Computed values

Task: estimate the RPBE result for Al diffusion along the (21-31) twin boundary in hcp Ru (remark: the same calculation in r2SCAN missed its lab check).
Answer: migration barrier of the pair of substitutional Al and a vacancy on Ru sites (along [-12-1-3]) 1.65 eV, migration barrier of the pair of substitutional Al and a vacancy on Ru sites (in the plane, perpendicular to [-12-1-3]) 1.65 eV, migration barrier of the Al interstitial or interstitialcy (along [-12-1-3]) 1.38 eV and migration barrier of the Al interstitial or interstitialcy (in the plane, perpendicular to [-12-1-3]) 1.83 eV